Calculated properties

Within BEEF-vdW, NiSnN2 in No. 122 is found to have a N(E) within ~0.4 eV of E_F of 0.705 states/eV per atom.
MgAu2Ga in P63/mmc was studied in DFT-PBEsol, where its computed band gap equals 0.00 eV.
A two-dimensional (2D) nanosheet of Po2Bi2S (bilayer, parallel stacking, Po over Bi) was studied in HSE12, where its electron affinity χ equals 4.25 eV.
BeHgGe2As4 in No. 82 was studied in WC (remark: doubtful: it includes the strain energy of another functional's geometry), where its E_f equals -0.04 eV atom⁻¹.
Within hybrid DFT (HSE06), Ti3S in No. 63 is found to have a computed band gap of 0.00 eV. As measured, Ti3S (phase not stated) has a band gap of 0 eV (metallic, no gap).
TaNb in No. 166 was studied in r2SCAN-L (remark: doubtful: it includes the strain energy of another functional's geometry), where its E_f equals 0.11 eV atom⁻¹.
RbKCu2C4 in No. 115 (1:1 superlattice) was studied in DFT-PBEsol, where its volume per atom equals 23.1 Å3/atom.
Within MS2, Ir2Co2SiGe in No. 99 (1:1 superlattice) (remark: doubtful: the cells may be in different spin or electronic states, so their differences needn't come from the stated change) is found to have a magnetic moment of 0.48 μ_B/atom.